Simulation summary

AuBaC4 (space group P6/mmm, #191)
functional: r²SCAN+rVV10
volume per atom: 16.4 Å^3/atom

Fe4SiAs2 (space group I4/mcm)
functional: DFT (r2SCAN)
volume per atom: 13.4 Å^3/atom

CuLiN4P2 (space group I-4, #82)
functional: DFT (r2SCAN)
volume per atom: 9.4 Å^3/atom

Fe5ZnB2 (space group I4/mcm)
functional: DFT (r2SCAN)
volume per atom: 10.2 Å^3/atom

Ti2HSe (space group P4/nmm)
functional: r²SCAN+rVV10
volume per atom: 14.0 Å^3/atom

BiMg2FeO6 (space group R3)
functional: hybrid DFT (HSE06)
volume per atom: 11.0 Å^3/atom

Ca2Se4Si (space group Fd-3m, #227)
functional: DFT (r2SCAN)
volume per atom: 26.0 Å^3/atom

Ag3Se2TaTe2 (space group F-43m, #216)
functional: r²SCAN+rVV10
volume per atom: 30.6 Å^3/atom

Ca6MnNaO32W8 (space group P1, #1)
functional: r²SCAN+U+rVV10
volume per atom: 12.5 Å^3/atom

Hf3N8Sc4 (space group I4/mmm, #139)
functional: DFT (r2SCAN)
volume per atom: 12.1 Å^3/atom

Cl2CsF3Si (space group C2, #5)
functional: r²SCAN+rVV10
volume per atom: 21.8 Å^3/atom

ReW (space group Amm2, #38)
functional: DFT (r2SCAN)
volume per atom: 15.5 Å^3/atom